Simulation summary

[r2SCAN meta-GGA] CoNi4Pt2RuSi8 [Cm]: mean distance from Co to its 10 nearest neighbours = 2.520 Å, mean distance from Ru to its 10 nearest neighbours = 2.563 Å
[DFT (PBEsol)] CoPt3Si4 [P2_1/m]: mean distance from Co to its 10 nearest neighbours = 2.545 Å